DFT results

Q: What does rev-vdW-DF2 give for the band of the antisymmetric deformation of CH3 bonded to C (2 modes per cell) at the reacting site after the step O-H* + Si(nPr)(OMe)3 → O-Si(nPr)(OMe)2* + MeOH on amorphous SiO₂ surface with 4.1 OH groups per nm² (1.5 nm² cell) (remark: not checked against measurements; one small patch, and a learned potential made the glass; the product may have lower forms)?
A: The IR intensity per cell with the field normal to the surface is 3.4 km/mol.

Task: estimate the DD-r2SCAN result for a vacancy–vacancy defect pair (V_O–V_O) in wurtzite BeO (P6₃mc, #186) (in its lowest form at each charge) (remark: not checked against measurements).
Answer: relaxation volume ΔV_rel of the +2 charge state, Fermi energy at the valence band edge 3.3 Å^3, relaxation volume ΔV_rel of the +2 charge state, Fermi energy at the conduction band edge 19.6 Å^3, dE_f/dε_∥ ((001) biaxial strain, tension positive, charge state +2, E_F = E_VBM) 7 meV/%, strain derivative of the defect formation energy for uniaxial stress along [100] (tensile strain positive), charge state +2, E_F at the VBM, minimum over defect orientations -4 meV/% and upper limit over orientations of the formation energy vs. tensile strain slope, uniaxial stress along [100], charge +2, Fermi energy at the valence band edge 6 meV/%

Q: What does PBE0-D3(BJ)/SMD//B3LYP-D4 with no outer waters give for the aqueous conversion of [WO2(C2H4NO2)(C2H5NO2)(OH)] (distorted octahedral, singlet, ligand bound by 1 amine N and 2 carboxyl O, protonated at amine N) to [WO2(C2H4NO2)2] (octahedral, singlet, ligand bound by 2 amine N and 2 carboxyl O) (balanced by liquid water; ligand, in any protonation state: glycinate) (remark: not checked against measurements)?
A: The standard ΔG at 25 °C is 6.3 kJ/mol.

Task: estimate the ωB97X-D3(BJ) result for the transition state of the gas-phase ligand exchange Rh(CH2CHCH2)(CO)2 + BH3 → RhH(CO)2 + BH2CH2CHCH2 (singlet path, step 1 of 2).
Answer: d(Rh–C) for the bond broken by the reaction 2.14 Å, Mayer bond order of the Rh–C bond broken in the reaction 1.78, d(B–H) for the bond broken by the reaction 1.23 Å, Mayer bond order of the B–H bond broken in the reaction 0.83, rhodium–hydrogen distance for the bond that the reaction forms 2.05 Å and Rh-H Mayer bond order (bond formed by the reaction) 0.14

Q: What does ωB97M-V/SMD//B3LYP-D4 give for the aqueous cleavage of the Al-N bond of [Al(OH)3-NH2]⁻ (a cluster model of AlN in an alkali) by water (3 further explicit waters, in pure water, hydrolysis) (remark: this method missed its lab check; the metal has fewer neighbors than in many solids, so may react far more easily than its film; the metal may hold too few waters; ωB97M-V's barriers on metals are below measured ones)?
A: The free energy of activation ΔG_act (25 °C, max. rise from reactants or any prior minimum) is 5.9 kJ/mol and the log₁₀(k_TST/s⁻¹) per bond (pure H₂O, 25 °C) is 11.8.

Q: What does r²SCAN give for an O atom (neighbours Ga at 1.87 Å (which has 4 O), Zn at 2.09 Å (3 O), In at 2.09 Å (6 O); 3.26 Å from the defect) at an O vacancy (charge 0; the missing O was bonded to 2 Ga and 1 Zn; nearest metals Ga at 2.3 Å, Zn at 2.7 Å, Ga at 3.1 Å, Ga at 3.2 Å and Zn at 3.5 Å) in InGaZnO₄ with an amorphous structure (remark: such values missed their lab check; a learned potential made the glass; includes a lasting rearrangement of the glass)?
A: The C_Q (e²qQ/h) of ¹⁷O is 3.69 MHz and the EFG asymmetry parameter η is 0.62.

Q: What does ωB97X-D3(BJ) give for gaseous GaMe2(SiH3)⁺ (doublet, cation of: dimethyl(silyl)gallium)?
A: The ZPE correction is 2.597 eV.

Task: estimate the r²SCAN result for Zn/Hf co-substituted wurtzite Al₀.₇₅Sc₀.₂₅N with cation-site fractions of 4.17% Zn and 4.17% Hf (stress-free, one quasi-random Al32Sc12Hf2Zn2N48 cell).
Answer: c-axis longitudinal acoustic velocity with piezoelectric stiffening 8.51 km/s

Task: estimate the GGA-PBEsol result for C atoms randomly occupying interstitial sites in tetragonal Al₂Cu (I4/mcm, #140) (11.9 per 100 lattice sites).
Answer: typical C–C nearest-neighbor distance 3.37 Å, typical interatomic distance from carbon to the closest copper atom 2.80 Å, typical interatomic distance from carbon to the closest aluminum atom 1.97 Å, typical Cu–Cu nearest-neighbor distance 2.44 Å, typical interatomic distance from copper to the closest aluminum atom 2.47 Å and typical Al–Al nearest-neighbor distance 2.73 Å

Task: estimate the PBEsol on rescaled r2SCAN geometries result for cleavage fracture on a (111) plane decorated with Al_Rh substitutional defects in cubic Rh (Fm3̄m, #225) (4.0 Al per nm² or 1 per 4 primitive cells of the plane, neutral cell, cut between atomic planes 2.19 Å apart) (remark: not checked against measurements).
Answer: change in the work of rigid separation from the pure host value, per aluminum atom -0.15 eV, σ_max of the rigid traction–separation curve (estimated at the r²SCAN peak position) 36.4 GPa and peak traction change Δσ_max/σ_max,0 relative to the pure crystal (estimated at the r²SCAN peak opening) -3.8 %

Q: What does r2SCAN+rVV10 give for the vanadium-on-zirconium defect in a suspended monolayer of 1T-ZrSe₂ (remark: depends on the cell's size; a lower bound, as the guest's own compounds aren't counted; not checked against measurements)?
A: The defect formation energy in the neutral charge state, Zr-rich limit, bulk bcc V as the V reservoir is 2.78 eV and the defect formation energy in the neutral charge state, Se-rich limit, bulk bcc V as the V reservoir is -1.71 eV.

Q: What does HSE give for a vacancy of C next to a vacancy of Si in 4H-SiC (P63mc) (4H polytype, charge -1, spin 1/2, on the quasi-cubic site of C and the quasi-cubic site of Si, about Cs symmetry, nucleus: C with 3 Si at 1.78 to 1.81 Å, 3.31 Å from the atom with the most spin, mean of 2 alike)?
A: The smallest-magnitude principal component of the carbon-13 HFC tensor is 15.8 MHz, the ¹³C hyperfine tensor eigenvalue with the second-largest absolute value is 16.0 MHz, the ¹³C hyperfine principal value A_zz (largest in magnitude) is 41.1 MHz and the core-polarization contribution to the ¹³C isotropic hyperfine coupling constant is -9.29 MHz.

Q: What does LAK give for cubic Sn₇Os₃ (Im3̄m, #229) (r2SCAN structure)?
A: The G/A (ballistic) across (001) is 0.304 ×10¹⁵ S/m², the G/A (ballistic) across (110) is 0.306 ×10¹⁵ S/m² and the G/A (ballistic) across (111) is 0.313 ×10¹⁵ S/m².

Q: What does LC-ωPBE-D3(BJ)/SMD//B3LYP-D4 give for the aqueous cleavage of the Si-O bond of Si(CH3)3-OSi(OH)3 (a cluster model of a silylated oxide or low-k film) by NH2OH (by its O) (3 further explicit waters, etchant at 1 mol/L, direct path with no adduct) (remark: this method missed its lab check; the change with temperature is unreliable; a lower path may exist)?
A: The base-10 logarithm of the per-bond Eyring rate in s⁻¹ at 80 °C and an etchant concentration of 1 mol L⁻¹ is -6.4.

Task: estimate the r²SCAN result for a free-standing 0.68 nm thick (110) film of Ir (Fm-3m) (5 atomic layers, with 9.5 N atoms/nm² adsorbed in an ordered layer on the top face) (remark: the adsorbed layer is unstable against desorbing as molecules).
Answer: adsorbate height h_N measured from the film's topmost atom 0.66 Å and d_min(N_ads–Ir) 1.99 Å

Task: estimate the r2SCAN+rVV10 result for Cr(CO)₆/a-Al₂O₃ with 7.2 surface OH groups per nm² (coverage 0.90 per nm², intact) (remark: not checked against measurements; one small patch, and a learned potential made the glass; the surface is metastable, as it has a lower form; a bond of the surface opens).
Answer: ΔE_ads (negative means binding) -0.81 eV